Formula, Symmetry, Case, Method, Remark, Result
Ag₅Mg₂(001) surface, C2/m, 13.2 Å thick layer, DFT-PBE, -, work function 4.06 eV
GeSc₂Se₂Te₂, Imm2, -, HSEsol, -, calculated smallest direct gap 0.918 eV
Y₂In₃Sc₃N₈, Pm, -, HSEsol, doubtful: it includes the strain energy of another functional's geometry, energy of mixing from Sc3YN4 and In3YN4 in the P21/m structure 31.05 meV/atom
zirconium difluoride (ZrF₂), -, 2D form, HSE06@PBE, -, electron affinity 2.08 eV
Sb₂SSeTe, R3m, "2D form, thickness of 3 layers", r2SCAN+rVV10, -, calculated smallest direct gap 0.405 eV
tetragonal perovskite barium titanate, -, -, DFT-PBE, -, highest zone-centre vibration of the computed cell 749.6 cm⁻¹
Pb4TeSSe2, P4mm, -, DFT-PBE, -, calculated smallest direct gap 0.452 eV
Mo3PtSSe4Te3, Pm, -, rev-vdW-DF2, -, mean distance from Mo to its 6 nearest neighbours 2.609 Å; mean distance from Pt to its 6 nearest neighbours 2.617 Å
ZrHfCo₄Si₄(010) surface, C2/m, 5.5 Å thick layer, r2SCAN+rVV10, doubtful: it includes the strain energy of another functional's geometry, surface energy 3.06 J/m2
ZrHfSr₂O₆(001) surface, P2₁/c, 11.7 Å thick layer, DFT-PBEsol, doubtful: it includes the strain energy of another functional's geometry, surface energy 1.30 J/m2
elpasolite cesium sodium scandium chloride, -, "La-for-Sc substitution (LaSc), site fraction 1/4", DFT (LDA), -, calculated widest gap near the Fermi level 3.976 eV; calculated gap between filled and empty levels 3.976 eV
In₂PBr, Pmn2₁, -, PET-OMat-S+D3(BJ) (machine-learned potential), -, bulk modulus 18 GPa
rhombohedral CrCl3, R-3, "sheet, 1 layer", rVV10, -, largest spin moment on one atom 2.639 μB
magnesium tin nitride (MgSnN₂), P3m1, "(112̄0)-oriented surface, 6.8 Å thick layer", DFT-PBEsol, -, mean distance to the nearest neighbour 2.010 Å; distance between the film's outermost nuclei 5.265 Å; shortest distance between two atoms 1.946 Å
Sn2GeSi, R3m, "(11-20) surface, 4.3 Å film, hydrogen-capped", DFT-PBEsol, -, ionization energy 4.91 eV
orthorhombic LaScO3, Pnma, -, DFT-PBE, doubtful: it includes the strain energy of another functional's geometry, formation energy -3.58 eV/atom
ordered Sc₀.₅Al₀.₅N, P3m1, -, DFT-PBEsol, -, lattice constant a 3.327 Å; lattice constant c 5.118 Å; density 3.383 g/cm³; mean distance to the nearest neighbour 1.940 Å; mean distance from Sc to its 4 nearest neighbours 2.049 Å
Bi₃SbSe₃Te₃, P1, -, optB86b-vdW, -, calculated gap between filled and empty levels 0.181 eV
Ti₂LiNaO₄(010) surface, C2/m, 7.3 Å thick layer, MACE-MPA-0 (machine-learned potential), -, surface energy 1.01 J/m2
SnCo₄V₄Si₃, P4̄3m, -, DFT-PBE, -, density 6.349 g/cm³; mean distance to the nearest neighbour 2.362 Å; lattice constant a 5.518 Å; mean distance from Si to its 4 nearest neighbours 2.363 Å; mean distance from Sn to its 4 nearest neighbours 2.474 Å
NaBi, -, "(110) film, about 12 Å thick ({100} on the underlying cubic axes), with Ag for the outermost Na", DFT (LDA), -, work function 4.71 eV
SnGeSb₄Te₈, P2/m, "2D form, 1 ML", rev-vdW-DF2, -, mean distance to the nearest neighbour 3.018 Å; height between the outermost atoms 11.07 Å; lattice constant a 4.300 Å; lattice constant b 7.466 Å
ordered W₀.₂₅Mo₀.₇₅Te₂, Pmm2, "neutral native Mo interstitial (Moᵢ), cell size N_atoms = 24", DFT-PBEsol, -, calculated widest gap near the Fermi level 0.288 eV; calculated gap between filled and empty levels 0.000 eV
ZrLu₂Ba(112̄0) surface, P6̄m2, 3.5 Å thick layer, DFT-PBE, -, work function 1.61 eV